DFT results

cubic ordered Ga$_{0.75}$Al$_{0.25}$P [P$\bar{4}$3m], K atom occupying a Ga lattice site (K$_{\mathrm{Ga}}$), ordered phase of the alloy by DD-RSH-CAM => distance from the K atom to its nearest neighbour, P (charge -2) 2.81 Å, displacement of the K atom from the lattice site (charge -2) 0.68 Å